First-principles data

## WN (space group Pm-3m), Br migration by the interstitial mechanism, at rest Br takes a site of N and pushes that atom out, at the highest saddle for diffusion in three dimensions, Br next to 5 N and 2 W
r²SCAN results
vibrational energy ħω of Br in the fixed host (lowest of three modes): 23 meV
vibrational energy ħω of Br in the fixed host (middle of three modes): 25 meV
vibrational energy ħω of Br in the fixed host (highest of three modes): 33 meV

## wolfram (space group Pm-3n, No. 223), Br_{i}, most stable site, Br next to 5 W
r²SCAN results
vibrational energy ħω of Br in the fixed host (lowest of three modes): 38 meV
vibrational energy ħω of Br in the fixed host (middle of three modes): 38 meV
vibrational energy ħω of Br in the fixed host (highest of three modes): 38 meV